At the HSE06-D3(BJ)//r2SCAN+rVV10 level, the reaction O-Zr(NEtMe)2(OH)* + H2O → O-Zr(NEtMe)(OH)2* + HNEtMe (co-reactant's ligand exchange; following O-H* + Zr(NEtMe)4 → O-Zr(NEtMe)3* + HNEtMe and then O-Zr(NEtMe)3* + H2O → O-Zr(NEtMe)2(OH)* + HNEtMe; the grafted Zr is bonded to one O and one OH of the surface) on α-cristobalite SiO2(101) slab with 4.9 single Si–OH groups per square nanometer of surface (cell area 1.63 nm²) (remark: r2SCAN+rVV10 missed its lab check on barriers) shows a ΔE‡ relative to the adsorbed reactants of 0.39 eV, an energy of the activated complex with the isolated reactants taken as zero of -0.45 eV, a reverse energy barrier from the product state before desorption of 1.09 eV and an overall energy barrier including desorption (largest rise from any state to a subsequent one) of 0.89 eV.
At the r2SCAN level, the 24 In atoms in amorphous In-Ga-Zn oxide (In:Ga:Zn = 2:3:1) (defect-free, quenched sample 7) (remark: such values missed their lab check, which had only other elements; a learned potential made the glass) shows a mean absolute ¹¹⁵In quadrupolar coupling constant C_Q over all sites of 192 MHz, a mean absolute value of C_Q (e²qQ/h) for ¹¹⁵In in the 12 InO5 polyhedra of 210 MHz and a mean absolute value of C_Q (e²qQ/h) for ¹¹⁵In in the 10 InO6 polyhedra of 179 MHz.
At the HSE06-D3//r2SCAN+rVV10 level, Si2H6 adsorbed on Si(100)-(2×1) with one NH2 and one H per dimer, all NH2 on the same side of the row (coverage 0.85 per nm², reacted: split into SiNH5 (with NH2 from the surface, unbound) and SiH3 (on Si), 1 Si-Si bond opened) (remark: not checked against measurements; other products may be lower) shows a reactive adsorption energy from the gas (negative if exothermic) of -0.76 eV.
According to HSE06 on r2SCAN geometries, rhombohedral InGaZnO4 (R3m) with Tl substituting for 11.1% of the Zn (1.4×10²¹ dopants per cm³) (Ga and Zn on separate crystal planes, periodically arranged neutral dopants, cell fixed to the undoped r2SCAN one, spin-orbit interaction omitted) (remark: this method missed its lab check) has a rigid-band optical mass m*_opt along c of the undoped crystal at matched electron density of 0.534 mₑ and an optical mass tensor component normal to c for undoped host bands rigidly filled to the same electron density of 0.424 mₑ.
According to harmonic transition-state theory on optB88-vdW//rev-vdW-DF2, the reaction MoHCp(CO)* → MoH(Cp)* + CO* on Mo(110) (remark: the same calculation in rev-vdW-DF2 missed its lab check on barriers; an adsorbate's ring lies on the surface, and has nearly left its metal; only an estimate, as no saddle converged) has a common logarithm of the rate constant of the back reaction in s⁻¹ per site, at 300 °C and unit coverages of 10.4.
According to harmonic transition-state theory on RPBE//rev-vdW-DF2, the reaction Ru(CH2CHCHCH2)(PhEt)* → Ru(CH2CHCCH2)(PhEt)* + H* on Ru(10-15) precovered with 11.8 H per nm² (1.69 nm² cell, PhEt: ethylbenzene) (remark: an adsorbate's ring lies on the surface, and has nearly left its metal; may be too fast, as any rise to the separated fragments isn't counted) has a log10 of the forward rate constant in s⁻¹ at 200 °C of 5.5, a log10 of the forward rate constant in s⁻¹ at 300 °C of 6.9 and a log10 of the forward rate constant in s⁻¹ at 400 °C of 7.8.
According to HSE06, the aluminum–nitrogen complex (Al_{Y}–N_{O}) in cubic yttrium oxide (Ia-3) (lowest-energy configuration for each charge state) (remark: not checked against measurements) has a relaxation volume ΔV_rel of the -1 charge state, Fermi energy at the valence band edge of -9.6 Å^3, an Ω_rel for q = -1 with EF at the conduction-band minimum of -14.3 Å^3, a minimum dE_f/dε over defect orientations for biaxial tensile strain in the (001) plane, q = -1, EF at the VBM of 57 meV/%, a maximum dE_f/dε over defect orientations for biaxial tensile strain in the (001) plane, q = -1, EF at the VBM of 109 meV/%, a rate of change of the formation energy with uniaxial-stress tensile strain along [110], q = -1, Fermi energy at the valence band edge, lowest value over orientations of 2 meV/% and a strain coefficient of the formation energy (tension positive) for uniaxial loading along [110] with free lateral relaxation, most positive over orientations, charge -1, Fermi level at EV of 48 meV/%.
According to PBEsol on r2SCAN geometries, an O vacancy (1.9 Å into the amorphous ZrO2 from the electrode's outer plane; nearest its centre are Ti at 2.2 Å, O at 2.4 Å and Zr at 2.4 Å) in a stack of TiN(001)–amorphous ZrO2–TiN(001) junction with O added at an areal density of 5.2 nm⁻² (remark: atoms' shifts narrowly missed their lab check; one small model of the interface; a lower structure may be missing) has a N 1s ΔBE due to the defect (initial state, single atom, r = 2.8 Å from the defect centre) of 0.22 eV, an O 1s ΔBE due to the defect (initial state, single atom, r = 2.8 Å from the defect centre) of 0.14 eV, a N 1s ΔBE due to the defect (initial state, single atom, r = 2.9 Å from the defect centre) of 0.15 eV, an average initial-state N 1s BE shift due to the defect for 2 atoms 3.0 Å from its center of 0.15 eV, an O 1s ΔBE due to the defect (initial state, single atom, r = 3.0 Å from the defect centre) of 0.08 eV and an O 1s ΔBE due to the defect (initial state, single atom, r = 3.2 Å from the defect centre) of 0.13 eV.
According to HSE06 on r2SCAN geometries, the recoil ejection of HfF from the surface of hydroxylated m-HfO2 (-111) with 2.3/nm² terminal OH and 2.3/nm² bridging OH, subsequently modified by replacing OH with F (3.1/nm²) (outward-normal kick to the whole HfF group incl. shared ligands, 6 Hf-O and 1 F-Hf bonds to the surface, Hf 2.01 Å below the highest atom, 1.31 nm² cell, 0 K) (remark: not checked against measurements) has an unrelaxed binding energy of HfF (cost of removal as a neutral unit, all atoms fixed) of 23.95 eV.
According to HSE06 ΔSCF, a Si atom (bonded to 4 Si at 2.37 to 2.54 Å; 1.4 Å from the defect's centre; 0.3 Å into the Si from the interface) at an O vacancy (charge 0; 0.9 Å into the amorphous SiO2 from the interface) in a stack of SiO2 film on the Si(110) substrate (remark: atoms' shifts narrowly missed their lab check; one small model of the interface; the frozen core made Si's shifts 12% too large in test molecules) has a binding-energy shift of the Si 2p photoemission line from its mean position in the defect-free Si interior of 0.39 eV.
According to r2SCAN, a Zn atom (bonded to 4 O and 1 H; to 4 O without the defect; 1.84 Å from the defect) at interstitial H (charge -1; as H on metal; nearest metals Ga at 1.6 Å, Zn at 1.8 Å, In at 2.5 Å, Zn at 2.7 Å and Ga at 3.1 Å) in a-InGaZnO (In:Ga:Zn = 4:1:1) (remark: such values missed their lab check; a learned potential made the glass; usually not the lowest form at this charge; includes a lasting rearrangement of the glass) has a C_Q(⁶⁷Zn) of -17.6 MHz and a quadrupolar asymmetry parameter ηQ of 0.44.
According to HSE06, Cl on C's site next to Sc on Si's site in 4H-SiC (P63mc) (4H polytype, charge -1, spin 1/2, on the hexagonal site of C and the quasi-cubic site of Si, about C1 symmetry, nucleus: Si with 4 C at 1.88 to 1.89 Å and 1 Si at 2.63 Å, 2.63 Å from the atom with the most spin) (remark: rough, as it's sensitive to the k-mesh; the isotropic part lacks core polarization) has a ²⁹Si a_iso of -42.1 MHz and an anisotropic part b of the silicon-29 hyperfine interaction (where A∥ = a + 2b) of -1.50 MHz.
According to binary-encounter-Bethe (BEB) theory on G0W0 levels//ωB97X-D3(BJ), gaseous SnOCl2 (name: dichlorooxotin) (remark: this method missed its lab check) has a maximum total electron ionization cross section σ_max of 11.8 Å².
According to transition-state theory on HSE06-D3(BJ)//r2SCAN+rVV10, the reaction Zn(C2H5)2(g) + H* → ZnC2H5* + C2H6(g) (exchange with a surface group; the molecule's C atom bonds to the surface group's H atom, and the rest of the molecule stays on the surface) at a surface P atom on H/GaP(001)-(2×2) (single H on every dimer, 1.18 nm² surface cell) (remark: not checked against measurements) has a log10(r/s⁻¹) per free site from the gas at 1 Torr and 400 °C of 1.1, a log10(r/s⁻¹) per free site from the gas at 1 Torr and 550 °C of 1.3, a log10(r/s⁻¹) per free site from the gas at 1 Torr and 700 °C of 1.5, a log10(k/s⁻¹) from the adsorbed state at 400 °C of 6.8, a log10(k/s⁻¹) from the adsorbed state at 550 °C of 7.9 and a log10(k/s⁻¹) from the adsorbed state at 700 °C of 8.7.
At the HSE06 level, hexagonal wurtzite GaN with 8.33% anion-site P doping (unstrained Ga48P4N44 supercell) (remark: not checked against measurements) shows a cell parameter a of 3.240 Å and a cell length c of 5.270 Å.
At the r2SCAN ΔSCF on r2SCAN+rVV10 geometries level, a C atom (in C5H15N2Si; bonded to 3 H and N; one of 4 alike) of reacted SiMe2(NMe2)2 (split into C5H15N2Si (on W) and CH3 (on W)) on pristine W(110) (coverage 0.88 × 10¹⁴ cm⁻²) (remark: not checked against measurements; other products may be lower; the hole is probably overscreened in this small cell; a charge-transfer final state, so the main line may lie higher) shows a C 1s CLS (reference: C bonded to 3 H and N in gaseous BDMADMS, adsorbate-free surface WF added) of -0.04 eV.
According to r2SCAN on HSE06 geometries, the strontium–vacancy complex (Sr_{La}–V_{O}) in hexagonal lanthanum oxide (P-3m1) (charge 0, spin 1/2, on the O site with 6 La at a mean 2.73 Å, about Cs symmetry, nucleus: Sr with 6 O at 2.38 to 2.87 Å, part of the defect, 5.65 Å from the atom with the most spin) has a ⁸⁷Sr quadrupole coupling e²Qq/h of 53.6 MHz and an atomic spin population (Voronoi partitioning) of 0.107 electrons.
At the r2SCAN level, an O atom (bonded to 1 In and 2 Ga; 3.85 Å from the defect) at interstitial H (charge -1; as a hydroxyl; nearest metals Ga at 2.4 Å, In at 2.6 Å, Ga at 2.7 Å, Ga at 2.8 Å and Ga at 3.1 Å) in amorphous InGaO_x (In/Ga = 1/2) (remark: such values missed their lab check; a learned potential made the glass; metals trap two of the electrons, and in HSE06 such forms are almost never as stable as charge +1; includes a lasting rearrangement of the glass) shows a ¹⁷O quadrupolar coupling constant C_Q of 5.18 MHz and a quadrupolar asymmetry parameter ηQ of 0.52.
At the PBEsol ΔSCF on r2SCAN+rVV10 geometries level, a surface Ta atom (bonded to 10 Ta, and to 2 C of the adsorbate; 0.1 Å above the adsorbate-free surface's top heavy atom) beside reacted GaMe3 (split into CH3Ga (on Ta) and 2 × CH3 (on Ta)) on pristine Ta(110) (coverage 0.81 × 10¹⁴ cm⁻²) (remark: its lab check passed, but had no case like this; other products may be lower) shows a Ta 4f7/2 core-level binding energy relative to EF (calibrated against one experimental peak) of 22.09 eV and a Ta 4f7/2 BE shift from the substrate signal of 0.53 eV.
At the G0W0@ωB97X-D3(BJ)//ωB97X-D3(BJ) level, gaseous Ru(chd) (name: (1,3-cyclohexadiene)ruthenium) (remark: not checked against measurements) shows a binding energy of occupied level 13 counted down from the HOMO, degenerate levels counted once of 19.0 eV, a binding energy of occupied level 14 counted down from the HOMO, degenerate levels counted once of 19.5 eV, a binding energy of occupied level 15 counted down from the HOMO, degenerate levels counted once of 22.6 eV, a binding energy of occupied level 16 counted down from the HOMO, degenerate levels counted once of 23.3 eV and a binding energy of occupied level 17 counted down from the HOMO, degenerate levels counted once of 25.5 eV.
According to binary-encounter-Bethe (BEB) theory on G0W0 levels//ωB97X-D3(BJ), gaseous Cu(nacnac)(NH3) (name: ammine(N,N'-dimethyl-2,4-pentanediiminato)copper) (remark: not checked against measurements) has a ⟨σ_ion v⟩ for Maxwellian electrons at kT_e = 2 eV of 2.6e-15 m³/s, a ⟨σ_ion v⟩ for Maxwellian electrons at kT_e = 3 eV of 1.3e-14 m³/s, a ⟨σ_ion v⟩ for Maxwellian electrons at kT_e = 5 eV of 5.8e-14 m³/s and a ⟨σ_ion v⟩ for Maxwellian electrons at kT_e = 10 eV of 2.5e-13 m³/s.
According to HSE06, a phosphorus-for-selenium substitution (P_{Se}) in ordered Mg0.25Zn0.75Se (P-43m) (ordered phase of the alloy) (remark: not checked against measurements) has a no-phonon line energy for electron trapping by the defect in charge state 0 of 1.90 eV, a relaxation energy for electron capture in charge state 0 of 0.47 eV, an average phonon energy for electron capture in charge state 0 of 32 meV, a lower bound on the Huang–Rhys factor S for electron capture in charge state 0 of 14.9, a classical activation energy for non-radiative electron capture by a centre of charge 0 of 1.07 eV and an emission peak energy for radiative electron capture in charge state 0 of 1.42 eV.
At the PBE0-D3(BJ)//ωB97X-D3(BJ) level, the gas-phase dissociative electron attachment e⁻ + CrO2(OH)(OtBu) → CrO(OH)(OtBu) + O⁻ (remark: not checked against measurements; the double hybrid and the other functionals disagree) shows an Eth (thermochemical, 0 K) of 2.73 eV.
According to G0W0@ωB97X-D3(BJ)//ωB97X-D3(BJ), gaseous PbH4 (name: lead tetrahydride) has a binding energy of occupied level 1 counted down from the HOMO, degenerate levels counted once of 11.6 eV.